Calculated properties

PBEsol run on orthorhombic tridymite (SiO2) (C2221), (110) surface, 13.2 Å film (remark: doubtful: it includes the strain energy of another functional's geometry) finished: specific surface energy = 1.87 J m-2; vs experimental value: SiO2 (amorphous): mean surface energy = 0.26 J/m² (296 K, total surface energy, anhydrous, heat of solution)
optB88-vdW run on orthorhombic ordered Ta₀.₅Nb₀.₅As₀.₅P₀.₅ (Imm2, orthorhombic), (100) face, 5.0 Å thin film (remark: doubtful: it includes the strain energy of another functional's geometry) finished: specific surface energy = 2.51 J m-2
PET-OMat-S (machine-learned potential) run on wurtzite cadmium telluride (P6₃mc, hexagonal), (112̄0) face, 14.0 Å thin film finished: specific surface energy = 0.16 J m-2
PBEsol run on Pd2PtCo3O6 (C2/m), (100) surface, 14.7 Å film finished: specific surface energy = 1.81 J m-2
MACE-MPA-0 (machine-learned potential) run on cubic CsKSnCl₆ (F4̄3m, cubic), (110) face, 7.4 Å thin film finished: specific surface energy = 0.07 J m-2
SevenNet-l3i5 (machine-learned potential) run on orthorhombic Co₃Pd (Imm2, orthorhombic), (100) face, 3.9 Å thin film finished: specific surface energy = 2.11 J m-2
r2SCAN+D3(BJ) run on orthorhombic GaAl₂P₂As (Imm2, orthorhombic), (010) face, 9.8 Å thin film finished: specific surface energy = 1.10 J m-2
PBEsol run on cubic rubidium selenide, (111) face, 13.8 Å thin film finished: specific surface energy = 0.15 J m-2
PET-OMat-S (machine-learned potential) run on trigonal HfZr₂N₃ (P3̄m1, trigonal), (101̄0) face, 11.0 Å thin film finished: specific surface energy = 2.27 J m-2
LDA run on tetragonal Ti₂Ag (I4/mmm, tetragonal), (001) face, 11.8 Å thin film finished: specific surface energy = 3.04 J m-2
PBE run on D0a NbNi₃, (100) face, 4.3 Å thin film finished: specific surface energy = 2.12 J m-2
PBEsol run on orthorhombic BaScO₂I (Cmcm, orthorhombic), (100) face, 6.0 Å thin film finished: specific surface energy = 0.87 J m-2
LDA run on orthorhombic LiSi₂N₃ (Cmc2₁, orthorhombic), (110) face, 4.6 Å thin film finished: specific surface energy = 1.98 J m-2
PBE run on rhombohedral TaSiC₂ (R3m, rhombohedral), (112̄0) face, 9.6 Å thin film finished: specific surface energy = 1.79 J m-2
PBEsol run on hexagonal CdZnPF (P6̄m2, hexagonal), (112̄0) face, 8.1 Å thin film finished: specific surface energy = 0.36 J m-2
PBEsol run on Cu (Fm-3m), (001) surface, 8.9 Å film finished: specific surface energy = 1.81 J m-2; vs experimental value: Cu (Fm-3m): mean surface energy = 1.7 J/m² (approximate, solid-vapour)